DFT results

At the r²SCAN+rVV10 level, Tl3NbS4 (space group No. 217) shows a magnetization M of 0.00 μ_B/atom.